Computed values

| Crystal | System | Functional | Remark | Transition-state energy relative to the initial state of the path [eV] |
|---|---|---|---|---|
| H2S-covered zinc-blende ZnS(110) (one H2S per top Zn), a third of them dissociated into SH and H | etch step *Zn + *SH + HI(g) → *Zn-I + H2S(g) (HI turning SH into H2S), 1.22 nm² cell | ωB97M-V//r²SCAN+rVV10 | not checked against measurements; a higher saddle may lie on the way; no saddle was found | 0.25 |